First-principles data

HSE06, of the electrons alone, at long wavelengths predicts that ZrTi3O8 [C222] has a n_max − n_min of 0.072 and a n of 2.210.
r2SCAN, from the optical spectrum predicts that SrAlSi [P-6m2] has an intraband plasma energy ħω_p of 3.98 eV.
r2SCAN+rVV10 predicts that Ti2ZnO [P6_3/mmc, #194] has a ΔE_f of -1.46 eV atom⁻¹.
r²SCAN predicts that CaSnN2 [Fd-3m] has a bulk elastic modulus of 159 GPa.
r²SCAN predicts that GeSi2O6 [C2] has a volume per atom of 12.9 A^3/atom.
Boltzmann equation in r2SCAN+rVV10 gives AgAuSiSe3 [Cc] (temperature: 300) a BTE-calculated mean phonon thermal conductivity κ_ph at 300 K using the r²SCAN functional of 0.68 W/(m K), a lowest directional κ_L at 300 K (r2SCAN, phonon BTE) of 0.44 W/(m K), a κ_ph anisotropy ratio (max/min, 300 K, r2SCAN-BTE) of 2.12, a mean phonon Γ/ω at 300 K (r2SCAN BTE) of 4.58 % and a r2SCAN BTE coherent share of κ_lat at 300 K of 18.70 %.
r2SCAN+U gives the (110) surface of BaBiFeTiO6 [Pmc21] an ionization energy of 4.62 eV.
r2SCAN+U gives LuCu2O4 [C2/c, #15] a mass per unit volume of 8.24 g/cm³ and an energy relative to the most stable decomposition products of -34 meV atom⁻¹.
r²SCAN gives NiTeS [Pnma] an RMS Fermi velocity v_F,rms of 3.34 10⁵ m/s, a plasma frequency ω_p along a of 2.25 eV, an ω_p,b of 3.59 eV and an intraband plasma frequency for c-axis polarisation of 2.55 eV.
r2SCAN+rVV10 predicts that the (0001) surface of KAu11Ga20 [P-3m1] (another cut) has a surface energy of 0.65 J/m2.
r²SCAN gives Ba2CaLa2Ce3O12 [Amm2] a shear modulus of 48 GPa and a Young modulus of 124 GPa.
r2SCAN+rVV10 predicts that Ru4GaGe3 [R3] has a volume per atom of 14.0 A^3/atom.